At the rVV10 level, P_C in CGe₄Si₄Sn [I-4m2, #119] (1-in-5 replacement) shows a mean density of states in a window of roughly ±0.4 eV centred on EF of 0.165 states/eV per atom.

According to HSEsol, Ga₂RuY₆ [P31m, #157] (remark: doubtful: the average over energy may be far from the value at the Fermi level itself, and can even change the other way) has a mean density of states in a window of roughly ±0.4 eV centred on EF of 0.728 states/eV per atom.